Crystal	Symmetry	Method	Relative coherence contribution to the lattice thermal conductivity at 300 K (BTE, r2SCAN) [%]	r2SCAN Boltzmann-transport lattice thermal conductivity anisotropy (highest/lowest direction) at 300 K	r2SCAN phonon thermal conductivity κ_ph in the direction of poorest heat conduction at 300 K [W/(m·K)]	Mean relative phonon linewidth at 300 K (BTE, r2SCAN) [%]	κ_l,avg (300 K, phonon BTE, r2SCAN) [W/(m·K)]
Ca₃SbBO₃	P6₃/mmc, #194	Boltzmann equation in r2SCAN	9.61	1.17	2.59	4.49	2.73